First-principles data

ωB97M-V//ωB97X-D3(BJ) predicts that the gas-phase oxidative addition CoH(PF3)3 + CH4 → CoH2(CH3)(PF3)3 has a transmission coefficient κ (Eckart tunneling, highest TS, 100 °C) of 1.4, a transmission coefficient κ (Eckart tunneling, highest TS, 200 °C) of 1.2, a transmission coefficient κ (Eckart tunneling, highest TS, 300 °C) of 1.2 and a transmission coefficient κ (Eckart tunneling, highest TS, 400 °C) of 1.1.

r2SCAN on HSE06 geometries predicts that Cd on Ga's site next to interstitial H in zinc-blende GaP in F-43m (charge -1, spin 1/2, about C3v symmetry, nucleus: Ga with 4 P at 2.33 to 2.37 Å, 7.75 Å from the atom with the most spin, mean of 3 alike) (remark: this charge is never the stable one; the isotropic part lacks core polarization; in a test radical the isotropic part was over 25% off the all-electron value) has an isotropic hyperfine parameter a(⁶⁹Ga) of 45.3 MHz and a dipolar hyperfine coupling T(⁶⁹Ga) (A∥ = A_iso + 2T) of 1.76 MHz.